Calculated properties

ordered Si₀.₅Ge₀.₅ (R3m), (112̄0) biaxial strain, ε = -3%; MACE-MPA-0 (machine-learned potential); V/N 20.9 Å3/atom
ordered Ge₀.₁₂₅Si₀.₈₇₅ (P4̄3m), (001) biaxial strain, ε = -2.4%; PET-MAD-S 1.6 (machine-learned potential); energy relative to the unstrained structure 10.96 meV atom⁻¹; mean in-plane stress σ∥ (positive = tensile) -3.716 GPa
ordered AlP₀.₅Sb₀.₅ (R3̄m); LDA (remark: doubtful); Fermi velocity averaged over the Fermi surface 10.38 10⁵ m/s
ordered AlAs₀.₅Sb₀.₅ (R3m); optB88-vdW; softest optical mode frequency at q = 0 (negative if unstable) 61.91 cm⁻¹